Simulation summary

Ag₇Ni in Fm3̄m, #225, Cd-for-Ag substitution (next to 12 Ag), 1 of 28 replaced | PBEsol | density of electronic states g(E) within roughly 0.4 eV on either side of the Fermi level: 0.367 states/eV per atom
Rh₄RuV₃ in Amm2, #38, Ti-for-vanadium substitution (site 1 of 3), 1 of 12 replaced | HSE06 (remark: doubtful: the cells may be in different spin or electronic states, so their differences needn't come from the stated change) | density of electronic states g(E) within roughly 0.4 eV on either side of the Fermi level: 0.473 states/eV per atom | total spin magnetic moment of the cell: 14.28 μ_B
PdZrTe₄ in P3̄m1, #164 | r2SCAN | density of electronic states g(E) within roughly 0.4 eV on either side of the Fermi level: 0.376 states/eV per atom
Ta₄Zr₃C₇ in Cm, #8 | r2SCAN | density of electronic states g(E) within roughly 0.4 eV on either side of the Fermi level: 0.258 states/eV per atom
rhombohedral MnCoLa₂O₆, Re-for-Mn substitution, 1 of 4 replaced | r2SCAN (remark: doubtful) | density of electronic states g(E) within roughly 0.4 eV on either side of the Fermi level: 0.144 states/eV per atom | spin polarization around the Fermi energy: -56.42 % | total spin magnetic moment of the cell: 17.29 μ_B | largest on-site spin moment: 2.927 μ_B
TaSi₃C₄ in P3m1, #156, B-for-C substitution (site 3 of 4), 1 of 16 replaced | TPSS (remark: doubtful: the average over energy may be far from the value at the Fermi level itself, and can even change the other way) | density of electronic states g(E) within roughly 0.4 eV on either side of the Fermi level: 0.223 states/eV per atom
Ba2Ag in P31m, Pd substituting for Ag (site 1 of 2), 1 in 9 | r2SCAN | density of electronic states g(E) within roughly 0.4 eV on either side of the Fermi level: 1.069 states/eV per atom
RuCo₃Eu₂Si₄ in C222, #21 | PBEsol | density of electronic states g(E) within roughly 0.4 eV on either side of the Fermi level: 1.613 states/eV per atom | spin polarization around the Fermi energy: 68.17 % | polycrystalline shear modulus in the Voigt-Reuss-Hill approximation: 85.47 GPa | isotropic Young's modulus in the Voigt–Reuss–Hill (VRH) scheme: 209.6 GPa | Γ-point frequency of the computational cell's topmost phonon branch: 416.3 cm⁻¹ | largest on-site spin moment: 6.601 μ_B
CuRh₃ in C2/m, #12, neutral O interstitial defect, calculated in a cell of 32 atoms | optPBE-vdW | density of electronic states g(E) within roughly 0.4 eV on either side of the Fermi level: 1.315 states/eV per atom
VMo₂WSe₈ in P3m1, #156, neutral Se-site vacancy (site 5 of 8), calculated in a cell of 36 atoms | rVV10 | density of electronic states g(E) within roughly 0.4 eV on either side of the Fermi level: 0.217 states/eV per atom | spin polarization around the Fermi energy: -20.94 % | total spin magnetic moment of the cell: 2.767 μ_B | largest on-site spin moment: 0.914 μ_B
YAuIn in P31m, neutral Au vacancy (next to 6 In and 3 Y), 27-atom cell | MS-B86bl | density of electronic states g(E) within roughly 0.4 eV on either side of the Fermi level: 0.454 states/eV per atom
NbHf₆C₇ in R3̄m, #166, neutral Hf-site vacancy (site 2 of 3), calculated in a cell of 42 atoms | OFR2 | density of electronic states g(E) within roughly 0.4 eV on either side of the Fermi level: 0.277 states/eV per atom